With PBEsol ΔSCF on r2SCAN+rVV10 geometries, we obtain for a surface Mo atom (bonded to 2 O and 10 Mo, and to O of the adsorbate; 1.1 Å below the adsorbate-free surface's top heavy atom) beside intact adsorbed MoOCl4 on Mo(110) slab with a p(2×1) array of O adatoms in threefold-coordinated hollows (½ monolayer) (at a coverage of 0.89/nm²) (remark: its lab check passed, but had no case like this; partly dissociated, with a bond stretched by over 18%; at best metastable, as a reacted form is lower) a core-level Mo 3d5/2 binding energy (from the Fermi level, calibrated to one measured line) of 228.38 eV and a core-level Mo 3d5/2 binding-energy shift (relative to the substrate's own line) of 0.49 eV.